* zinc aluminate spinel (space group Fd-3m): Boltzmann equation in r2SCAN share of the lattice thermal conductivity that is tunnelling between modes at 300 K by the Boltzmann equation in r2SCAN 3.32 %, ratio of the best direction's lattice thermal conductivity to the worst's at 300 K by the Boltzmann equation in r2SCAN 1.00, lattice thermal conductivity in its worst direction at 300 K by the Boltzmann equation in r2SCAN 29.18 W/(m K), mean width of the phonons, as a share of their frequency, at 300 K by the Boltzmann equation in r2SCAN 0.80 %, mean lattice thermal conductivity at 300 K by the Boltzmann equation in r2SCAN 29.18 W/(m K); vs measured: thermal conductivity 27.3 W/(m K) (ceramic, 97.0% dense, xenon flash)
* monoclinic zinc tungsten oxide: MPB, on r2SCAN+rVV10 with the gap of HSE06 shortest wavelength at which a waveguide's dispersion is anomalous 605 nm
* V5B6 (space group Cmmm): r2SCAN phonon-limited resistivity at 300 K along the best direction in r2SCAN, with any correction for spin-orbit coupling 10.92 μΩ cm
* Hg2CdTe3 (space group Cc): r2SCAN+rVV10 formation energy -0.28 eV/atom